cubic Mg13Al14 (space group Im-3m, cubic), (310) surface, Al-terminated, with 2 Al (out of MgAl3), Mg, Mg2Al2, MgAl (out of MgAl3) and 2 Mg beneath; r2SCAN; surface energy 0.86 J/m2
triclinic Mo3S4 (space group P-1, triclinic), (01-1) surface, S-terminated, with S and 2 S beneath; r2SCAN; surface energy 0.50 J/m2
hexagonal Sr3MnN3 (space group P6_3/m, hexagonal), (0001) surface, Sr3MnN3-terminated, with Sr3MnN3 beneath; r2SCAN; surface energy 0.67 J/m2
monoclinic C2H3KS3 (space group P2_1/c, monoclinic), (001) surface, H-terminated, with S beneath; r2SCAN+rVV10; surface energy 0.17 J/m2
Ba3Sc2Cr2As2O5 (space group I4/mmm), (103) surface, ending in half a plane of Ba over As; r2SCAN; surface energy 0.94 J/m2
tetragonal NdPd2O4 (space group I4_1/a, tetragonal), (001) surface, terminated by a half-occupied layer of Pd, with 2 O beneath; r2SCAN; surface energy 1.81 J/m2
Bi3SbTe6 (space group R-3m), (0001) surface, ending in 4 Te over Bi3Sb; r2SCAN+rVV10; surface energy 0.16 J/m2
BaSnF6 (space group R-3), (11-20) surface, ending in F over F, F and BaSn; r2SCAN; surface energy 0.29 J/m2
orthorhombic PNF2 (space group Cmc2_1, orthorhombic), (100) surface, F-terminated, with PN beneath; r2SCAN+rVV10; surface energy 0.11 J/m2
ScRhAs (space group P-62m), (10-10) surface, ending in Sc over As; r2SCAN; surface energy 1.65 J/m2
tetragonal Th3Si2 (space group P4/mbm, tetragonal), (100) surface, Th-terminated, with Si beneath; r2SCAN; surface energy 1.52 J/m2
NaNpO2(CO3) (space group Pmn21), (110) surface, ending in O over half a plane of Np2O4, C, O and O; r2SCAN; surface energy 0.54 J/m2
monoclinic Cu2CdSiTe2S2 (space group C2, monoclinic), (001) surface, terminated by a half-occupied layer of Cd, with Te beneath; r2SCAN; surface energy 0.38 J/m2
BeS (space group P42/mnm), (110) surface, ending in half a plane of Be2S2 over Be; r2SCAN; surface energy 0.58 J/m2
hexagonal LaIr3Ge2 (space group P6/mmm, hexagonal), (10-10) surface, terminated by a half-occupied layer of LaIr, with Ge beneath; r2SCAN; surface energy 1.81 J/m2
rhombohedral Ba2MnB6O12 (space group R-3, rhombohedral), (0001) surface, Ba-terminated, with B3O6 beneath; r2SCAN+U; surface energy 0.53 J/m2
MnSO3·3H2O (space group P21/c), (010) surface, ending in O (out of O2H) over H, H, OH (out of O2H) and S; r2SCAN+U+rVV10; surface energy 0.52 J/m2
monoclinic PrHo3S6 (space group P2_1/m, monoclinic), (001) surface, S-terminated, with HoS beneath; r2SCAN; surface energy 0.98 J/m2
rhombohedral Ba4BiO6 (space group R-3c, rhombohedral), (11-20) surface, Ba2O2-terminated, with Ba beneath; r2SCAN; surface energy 0.63 J/m2
InSb2S4F (space group C2/m), (10-1) surface, ending in S over SbF; r2SCAN+rVV10; surface energy 0.22 J/m2
tetragonal Zr2Si (space group I4/mcm, tetragonal), (100) surface, Zr-terminated, with Si beneath; r2SCAN; surface energy 2.55 J/m2
orthorhombic BaNb2O6 (space group C222_1, orthorhombic), (001) surface, terminated by a half-occupied layer of O, with O beneath; r2SCAN; surface energy 1.29 J/m2
y-Y2Si2O7, (001) surface, terminated by 2 O, with Si beneath; r2SCAN; surface energy 1.08 J/m2
AgBi3O6 (space group P2/m), (10-1) surface, ending in half a plane of Bi over 2 O; r2SCAN; surface energy 0.38 J/m2
cubic MgSc2O4 (space group Fd-3m, cubic), (110) surface, terminated by a half-occupied layer of O, with a half-occupied layer of Sc, a half-occupied layer of O and MgScO2 beneath; r2SCAN; surface energy 1.84 J/m2
monoclinic Sb2Se3 (space group P2_1/m, monoclinic), (100) surface, Se-terminated, with SbSe beneath; r2SCAN+rVV10; surface energy 0.33 J/m2
Y3SiTe2 (space group Immm), (011) surface, ending in half a plane of Y over Te; r2SCAN+rVV10; surface energy 1.13 J/m2
cubic CaIn5O8 (space group F-43m, cubic), (110) surface, terminated by a half-occupied layer of O, with a half-occupied layer of In, a half-occupied layer of O and CaIn3O4 beneath; r2SCAN; surface energy 1.08 J/m2
monoclinic Na3GeTe3 (space group P2_1/c, monoclinic), (010) surface, Na-terminated, with Te beneath; r2SCAN+rVV10; surface energy 0.29 J/m2
rhombohedral Sc2MgO (space group R-3m, rhombohedral), (10-14) surface, Sc-terminated, with MgO beneath; r2SCAN; surface energy 1.03 J/m2
orthorhombic KMnO4 (space group Pnma, orthorhombic), (100) surface, KO-terminated, with O beneath; r2SCAN; surface energy 0.22 J/m2
Mn5B6 (space group Cmmm), (131) surface, ending in B over Mn2B2; r2SCAN; surface energy 2.28 J/m2